[DSH] Bi₂YS₄Cl in C2/m, #12, keeping the Bi₂InS₄Cl lattice: calculated lowest direct bandgap = 3.069 eV
[PET-MAD-S 1.6 (machine-learned potential)] BeHg2ZnTe4 in R3m: Hill-averaged shear modulus G_H = 18.35 GPa, Young's modulus (Voigt–Reuss–Hill average) = 48.29 GPa, C11 = 66.23 GPa, C12 = 28.64 GPa, C13 = 28.72 GPa, C33 = 92.58 GPa
[DFT-PBEsol] Cs4IrS4 in C2/m (remark: not the ground state): formation energy per atom = -0.77 eV atom⁻¹
[optB88-vdW] VTiNbS₆ in R3, #146: density of states within about 0.2 eV of the Fermi energy = 0.540 states/eV per atom, spin polarization near E_F = 33.61 %, maximum local spin moment = 0.920 μ_B
[DFT (r2SCAN)] ordered In₀.₄Ga₀.₆P in Cm, #8: orientationally averaged effective hole mass (harmonic average) = 0.224 m0
[DFT-PBEsol] ZnPb₄SSe₄ in I4/m, #87: formation energy per atom = -0.48 eV atom⁻¹
[DFT (LDA)] BaAg2GeS3Se in P21: calculated lowest direct bandgap = 0.515 eV
[rVV10] C10H6Tl2F4N4 in C2/m, at 4 GPa (remark: without LO-TO splitting): highest phonon wavenumber at q = 0 (without LO–TO splitting) = 3223 cm^-1
[mBEEF] Pd₆Se in R-3m, #166, keeping the Pd₆Te lattice: calculated VBM–CBM gap = 0.00 eV
[DFT (LDA)] Li2CaPH in Cmcm, on the lattice of Li2SrPH: calculated VBM–CBM gap = 1.01 eV
[mBEEF] LaZn₄Ga₂ in Cmmm, #65 (remark: doubtful: it includes the strain energy of another functional's geometry): formation energy per atom = -0.38 eV atom⁻¹
[DFT (r2SCAN)] Co₂Fe₃Ni₂ in R3m, #160, keeping the Co₂Pd₃Ni₂ lattice: magnetic moment per atom = 2.01 μ_B/atom
[DFT-PBEsol] LaLuSc₂Se₆ in P3m1, #156 (remark: doubtful: the cell's symmetry or starting geometry may have kept it from a lower structure): orientationally averaged effective hole mass (harmonic average) = 0.268 m0
[SevenNet-0 (machine-learned potential)] Ta₂TiWN₂ in P2₁/m, #11: formation energy per atom = -0.81 eV atom⁻¹
[mBJ] brannerite-type ZnV2O6 in C2/m: orientationally averaged effective hole mass (harmonic average) = 1.506 m0
[SG4] Ta₂Nb₇ in C2/m, #12, at p = 2 GPa: volume per atom = 17.4 Å^3/atom
[DFT (r2SCAN)] TaTi₃Si₄C₈ in R3m, #160, at p = 6 GPa: volume per atom = 11.5 Å^3/atom
[DFT (r2SCAN)] Hf₃Co₃GeSi₂ in P-6, #174: volume per atom = 14.4 Å^3/atom
[PET-OMat-S (machine-learned potential)] PdNi₆Co₂In₃ in P3m1, #156: formation energy per atom = 0.07 eV atom⁻¹
[DFT (r2SCAN)] PtCu in C2, -1.2% biaxial strain in the (100) plane: maximum first-shell Cu–neighbour separation r_max = 2.743 Å, lattice strain Δd/d_0 of the (100) planes = 1.065 %
[hybrid DFT (HSE06)] Ir₂PtCu in P4/mmm, #123: C13 = 230.2 GPa, C33 = 308.8 GPa, C44 = 163.5 GPa, Poisson's ratio (Voigt–Reuss–Hill average) = 0.314, speed of sound (longitudinal, polycrystalline) = 4.710 km/s, shear sound speed (polycrystalline) = 2.455 km/s
[WC] Zr₂TaNi₄Si₄ in Imm2, #44: density of states within about 0.4 eV of the Fermi energy = 0.489 states/eV per atom
[hybrid DFT (HSE06)] ZnO, +2.4% biaxial (10-10) strain at constant perpendicular cell length: average nearest-neighbor distance = 2.011 Å, minimum first-shell distance around O = 2.011 Å, maximum first-shell O–neighbour separation r_max = 2.026 Å
[MACE-MPA-0 (machine-learned potential)] Ag3Au3In2 in C2, +1% biaxial strain in the (001) plane: volume per atom = 19.1 Å^3/atom
[Hartree-Fock] InBPSb in P3m1, #156, uniaxial [1-100] strain of -3.6%, laterally clamped: calculated VBM–CBM gap = 5.42 eV
[DFT (LDA)] antiperovskite Ba₃SnO (remark: without LO-TO splitting): highest phonon wavenumber at q = 0 (without LO–TO splitting) = 187 cm^-1
[r²SCAN+D3(BJ)] C₃H₉IPb in P2₁/m, #11: calculated VBM–CBM gap = 3.58 eV
[DFT (r2SCAN)] TiFe₂In in P4/mmm, #123, moments alternating up-down-up-down: calculated VBM–CBM gap = 0.00 eV
[vdW-DF2] Ca₂TeF₂ in P-3m1, #164, -1.5% biaxial (11-20) strain at constant perpendicular cell length: E(ε) − E(0) = 4.407 meV/atom, mean in-plane stress (negative in compression) = -1.958 GPa
[hybrid DFT (HSE06)] Ti₃GeO in Pm-3m, #221: density of states within about 0.2 eV of the Fermi energy = 0.462 states/eV per atom, spin polarization near E_F = -4.27 %, maximum local spin moment = 0.843 μ_B
[HISS] C₁₀H₁₈Br₂N₄S₂Sn in P-1, #2, uniaxial [010] strain of +2.4%, laterally clamped (remark: doubtful: the cells may differ in a second way, such as a distortion that only some of them made, so their differences needn't come from the stated change): calculated lowest direct bandgap = 5.002 eV, orientationally averaged effective hole mass (harmonic average) = 2.906 m0
[M06-SX] Ta₂W₂Ru in I4/mmm, #139: density of states within about 0.2 eV of the Fermi energy = 0.308 states/eV per atom